Task: estimate the DFT-HSE06 result for Zn(HSeO3)2 (P21/c).
Answer: calculated min. direct gap 5.92 eV and calculated band-gap energy (incl. SOC) 5.89 eV

Task: estimate the DFT-HSE06 result for Na2MgSiSe4 (I-4).
Answer: calculated min. direct gap 3.54 eV and calculated band-gap energy (incl. SOC) 3.49 eV

Task: estimate the DFT-HSE06 result for monoclinic cerium orthotantalate.
Answer: calculated min. direct gap 2.75 eV

Q: What does r²SCAN+rVV10 give for Rb2LiAlCl6 (Fm-3m)?
A: The calculated min. direct gap is 4.81 eV.

Task: estimate the DFT-HSE06 result for LiNpSbS4 (Imma).
Answer: calculated min. direct gap 1.32 eV

Task: estimate the DFT-HSE06 result for Rb2MnGeTe4 (I-42m).
Answer: calculated min. direct gap 1.59 eV and calculated band-gap energy (incl. SOC) 1.19 eV

Task: estimate the DFT-HSE06 result for C28H22CuN4O6 (P-1).
Answer: calculated min. direct gap 2.57 eV

Task: estimate the DFT-HSE06 result for Al7S10 (R32).
Answer: calculated min. direct gap 3.69 eV and calculated band-gap energy (incl. SOC) 3.68 eV